DFT results

Pd5Cu4 (space group I4/mmm), (101) surface, 6.7 Å film / DFT (r2SCAN) / E_surf: 1.74 J/m2
ZnPt2ScSr(100) slab (space group No. 119), 8.3 Å slab / PET-MAD-S 1.6 (machine-learned potential) / E_surf: 1.14 J/m2